r²SCAN run on Sr4CdInSi2 (space group Pmm2), periodic 1/1 multilayer finished: ΔH_f = -0.5 eV atom⁻¹
MS-B86bl run on RhPt2 (space group I4/mmm) (remark: doubtful: it includes the strain energy of another functional's geometry) finished: ΔH_f = 0.0 eV atom⁻¹
vdW-DF run on Na2SrCaSb2 (space group P-4m2), 2 + 2 superlattice (remark: doubtful: it includes the strain energy of another functional's geometry) finished: ΔH_f = -0.9 eV atom⁻¹
PET-OMAD-S (machine-learned potential) run on ordered ScTe0.5S0.5 (space group R3m) finished: ΔH_f = -1.6 eV atom⁻¹
r²SCAN run on Cu2CdGeSe2S2 (space group P-42m), periodic 2/2 multilayer finished: ΔH_f = -0.5 eV atom⁻¹
LDA run on KInO2 (space group P6_3/mmc) finished: ΔH_f = -1.9 eV atom⁻¹
PET-MAD-S 1.6 (machine-learned potential) run on D0a TiCu3 finished: ΔH_f = -0.1 eV atom⁻¹
PET-OMat-S (machine-learned potential) run on Ir4CoPtNi2 (space group P-4m2), 1 + 1 superlattice finished: ΔH_f = 0.0 eV atom⁻¹
LAK run on Pb2HfZrO6 (space group Amm2), 1 + 1 superlattice (remark: doubtful: it includes the strain energy of another functional's geometry) finished: ΔH_f = -2.9 eV atom⁻¹
PET-MAD-S 1.6 (machine-learned potential) run on Cu4TiGeSe3S3 (space group Cm), 1 + 1 superlattice finished: ΔH_f = -0.6 eV atom⁻¹
HSE06 run on ordered SnZnTe0.5S0.5Se (space group P3m1), periodic 2/2 multilayer (remark: doubtful: it includes the strain energy of another functional's geometry) finished: ΔH_f = -0.4 eV atom⁻¹
PET-OMAD-S+D3(BJ) (machine-learned potential) run on K2AlRhSeS3 (space group Cm), periodic 1/1 multilayer finished: ΔH_f = -1.1 eV atom⁻¹
r²SCAN run on ordered YSn0.5Ge0.5 (space group C2/m), periodic 2/2 multilayer finished: ΔH_f = -0.9 eV atom⁻¹
HSE06 run on Nb3Co (space group Pm-3n) finished: ΔH_f = 0.1 eV atom⁻¹
PBEsol run on ordered KIn0.5Ga0.5S2 (space group P1), periodic 2/2 multilayer finished: ΔH_f = -0.9 eV atom⁻¹
RPA@r²SCAN run on CdSbP (space group R3m) (remark: doubtful: it includes the strain energy of another functional's geometry) finished: ΔH_f = 0.2 eV atom⁻¹